First-principles data

| formula | space group | system | method | remark | result | observed |
|---|---|---|---|---|---|---|
| orthorhombic Y$_{3}$Pt | Pnma | (0 0 1) surface plane, terminated by Pt over Y | DFT (r2SCAN) | - | surface formation energy 1.20 J/m^2 | - |
| monoclinic zirconium(IV) oxide | P2$_{1}$/c | Al$_{Zr}$ | DD-RSH-CAM | - | (0/1-) charge transition level above the VBM 1.82 eV; (0/1-) charge transition level below the CBM 4.35 eV | - |
| 1T-titanium disulphide | - | S$_{i}$, in the growth that favours it most | r2SCAN+rVV10 with HSE06 band edges | further charges may be stable | formation energy with the Fermi level at midgap 1.30 eV | - |
| monoclinic BaSnGeO$_{5}$ | C2/c | (1 0 0) surface plane, terminated by O over O and BaSnGeO | DFT (r2SCAN) | - | outward relaxation of surface O atoms relative to the slab center -0.19 Å | - |
| tetragonal Pd$_{5}$InP | P4/mmm | (1 0 0) surface plane, terminated by half a layer of Pd$_{2}$In over Pd$_{3}$P | DFT (r2SCAN) | - | average surface stress (f$_{xx}$ + f$_{yy}$)/2 (positive in tension) 1.5 N/m | - |
| zircon-type terbium(III) phosphate | - | O$_{i}$ | r2SCAN with HSE06 band edges | 4f levels left out | (1+/0) charge transition level above the VBM 1.07 eV; (1+/0) charge transition level below the CBM 6.81 eV; (0/1-) charge transition level above the VBM 3.76 eV; (0/1-) charge transition level below the CBM 4.12 eV; (1-/2-) charge transition level above the VBM 3.88 eV; (1-/2-) charge transition level below the CBM 4.00 eV | - |
| rhombohedral PdCrO$_{2}$ | R$\bar{3}$m | - | r2SCAN+U | - | mean atomic volume 11.2 Å³ per atom | - |
| hexagonal WNiP | P$\bar{6}$2m | (10$\bar{1}$0) surface plane, terminated by W over P | DFT (r2SCAN) | - | surface formation energy 2.15 J/m^2 | - |
| tetragonal YPd$_{2}$Ge$_{2}$ | I4/mmm | (1 0 3) surface plane, terminated by Pd over Ge | DFT (r2SCAN) | - | surface formation energy 1.04 J/m^2 | - |
| trigonal LiYbCu$_{2}$P$_{2}$ | P$\bar{3}$m1 | (01$\bar{1}$1) surface plane, terminated by Li over Cu and, on the other side, terminated by Cu over P | DFT (r2SCAN) | - | mean surface excess energy per unit area 0.93 J/m^2; average tensile surface stress (τ$_{11}$ + τ$_{22}$)/2 1.1 N/m | - |
| trigonal caesium hexafluorohafnate | P$\bar{3}$m1 | Sc$_{Hf}$ | hybrid DFT (HSE06) | further charges may be stable | (0/1-) charge transition level above the VBM 2.11 eV; (0/1-) charge transition level below the CBM 7.47 eV | - |
| CaAl2O(BO3)2 | R-3c | F on O's site, site 6a at 0 0 0.25 | hybrid DFT (HSE06) | - | (1+/1-) charge transition level above the VBM 5.38 eV; (1+/1-) charge transition level below the CBM 1.21 eV | - |
| cubic Sc$_{4}$C$_{3}$ | I$\bar{4}$3d | C$_{i}$ | r2SCAN with HSE06 band edges | further charges may be stable | unpaired electron count at charge 0 0.00; unpaired electron count at charge -1 1; unpaired electron count at charge -2 0.00 | - |
| triclinic lutetium digermanate | P$\bar{1}$ | O$_{i}$, in the growth that favours it most | r2SCAN with HSE06 band edges | further charges may be stable | formation energy with the Fermi level at midgap 0.30 eV | - |
| alpha-MnC2O4·2H2O | - | (001) facet, terminated by 2 O, with CH2 beneath, from the bulk band edges | hybrid DFT (HSE06) | - | ionisation energy 7.69 eV | - |
| monoclinic Ag$_{2}$CdSiSe$_{2}$S$_{2}$ | C2 | Li$_{Cd}$ | hybrid DFT (HSE06) | - | (0/1-) charge transition level above the VBM 0.15 eV; (0/1-) charge transition level below the CBM 1.57 eV | - |
| elemental silicon-III | - | (2 1 1) surface plane, terminated by Si over Si, Si and 2 Si | DFT (r2SCAN) | - | surface formation energy 1.21 J/m^2 | Si (Fd-3m): surface energy = 1.24 J/m² |
| hexagonal molybdenum(IV) selenide | P$\bar{6}$m2 | - | r2SCAN+rVV10 | - | area-normalized exfoliation energy 20.2 meV Å⁻²; exfoliation energy 64 meV per atom; exfoliation energy E$_{exf}$ referenced to a more stable stacking sequence 23.0 meV Å⁻²; monolayer ionization potential 5.59 eV; electron affinity of the monolayer 4.02 eV | - |
| monoclinic Ag$_{2}$CdGeTe$_{2}$Se$_{2}$ | C2 | (2 0 $\bar{1}$) surface plane, terminated by Ag over Se, from the bulk band edges | r2SCAN+rVV10 | - | ionisation energy 5.61 eV | - |
| Hg2GeO4 | Fddd | N on O's site | r2SCAN+rVV10 with HSE06 band edges | - | emission FWHM at room temperature for hole capture in charge state -1 0.43 eV | - |
| monoclinic lanthanum disulphide | - | neutral Va$_{S}$, site 4e at 0.5 0.65 0.4, S-rich | DFT (r2SCAN) | - | unrelaxed formation energy E$_{f}$ 1.37 eV; change in total magnetization 0.0 Bohr magnetons | - |
| tetragonal In$_{2}$MoO$_{6}$ | P4$_{2}$/mnm | Sn$_{In}$, in the growth that favours it most | r2SCAN with HSE06 band edges | further charges may be stable; Its formation energy is below zero at every Fermi level, so either the crystal takes up this defect in bulk, or a competing phase that would limit it isn't listed | formation energy with the Fermi level at midgap -1.46 eV | - |
| 3C-carborundum | - | Va$_{Si}$-mediated As$_{Si}$ diffusion, 1+ charge state | DFT (r2SCAN) | In r2SCAN the search met a form with two or more host atoms on other elements' sites, 2.7 eV under the path's top; The program warned of excitonic_instability at the lowest form or on the highest hop, so an electronic state may not be the lowest; At the highest saddle the closed shell isn't the lowest electronic state; If the spin changes on the way, to 2 unpaired electrons, the barrier in r2SCAN could be as low as 5.59 eV; If the spin changes on the way, to 2 unpaired electrons, the barrier in HSE06 could be as low as 6.25 eV; this method missed its lab check | three-dimensional diffusion barrier 6.18 eV | - |
| Cu2SiSe2S | Cmc21 | (310) surface, ending in Se (out of SiSe2S) over Cu, SiSeS (out of SiSe2S) and Cu, from the bulk band edges | DFT (r2SCAN) | - | ionisation energy 5.13 eV | - |
| cubic diamond (carbon) | - | Be$_{C}$–Va$_{C}$ pair | DFT (r2SCAN) | - | pair binding energy ((Be$_{C}$-Va$_{C}$)$^{1+}$ from Be$_{C}^{0}$ + Va$_{C}^{1+}$, positive = bound) 4.34 eV; pair binding energy ((Be$_{C}$-Va$_{C}$)$^{0}$ from Be$_{C}^{0}$ + Va$_{C}^{0}$, positive = bound) 5.00 eV; pair binding energy ((Be$_{C}$-Va$_{C}$)$^{1-}$ from Be$_{C}^{1-}$ + Va$_{C}^{0}$, positive = bound) 4.12 eV; pair binding energy ((Be$_{C}$-Va$_{C}$)$^{2-}$ from Be$_{C}^{2-}$ + Va$_{C}^{0}$, positive = bound) 3.62 eV | - |
| orthorhombic MgBeO$_{2}$ | Pna2$_{1}$ | (1 0 0) surface plane, terminated by MgO over Be, from the bulk band edges | DFT (r2SCAN) | - | ionisation energy 6.09 eV | - |
| α-Al2O3 | R-3c | Cr on Al's site | hybrid DFT (HSE06) | further charges may be stable | (2+/1+) charge transition level above the VBM 0.24 eV; (2+/1+) charge transition level below the CBM 7.85 eV; (1+/0) charge transition level above the VBM 1.50 eV; (1+/0) charge transition level below the CBM 6.60 eV; (0/1-) charge transition level above the VBM 5.98 eV; (0/1-) charge transition level below the CBM 2.12 eV | - |
| monoclinic stannous monofluorophosphate | P2$_{1}$/c | O$_{F}$, in the growth that favours it most | r2SCAN+rVV10 with HSE06 band edges | - | E$_{f}$(q = +1, E$_{F}$ = E$_{VBM}$) 0.93 eV; E$_{f}$(q = 0, E$_{F}$ = E$_{VBM}$) 1.28 eV; E$_{f}$(q = -1, E$_{F}$ = E$_{VBM}$) 2.84 eV | - |
| GdNiP | P63/mmc | (10-14) surface, ending in NiP over 2 Gd | DFT (r2SCAN) | - | vacuum work function 3.59 eV | - |
| RhSF | P3m1 | interstitial Rh | hybrid DFT (HSE06) | - | (3+/2+) charge transition level above the VBM 0.25 eV; (3+/2+) charge transition level below the CBM 1.80 eV; (2+/1+) charge transition level above the VBM 0.80 eV; (2+/1+) charge transition level below the CBM 1.24 eV; (1+/0) charge transition level above the VBM 1.64 eV; (1+/0) charge transition level below the CBM 0.40 eV | - |
| Tl2UO2F4 | C2/m | - | r2SCAN+rVV10 | - | E$_{hull}$ 0.0 meV per atom; cohesive energy 5.04 eV per atom; calculated density 8.05 g/cm3; ΔH$_{f}$ (incl. SOC) -2.795 eV per atom | - |
| monoclinic Rb$_{2}$WCl$_{6}$ | C2/m | (0 0 1) surface plane, terminated by RbCl$_{3}$ over W, from the bulk band edges | r2SCAN+U+rVV10 | - | ionisation energy 6.02 eV | - |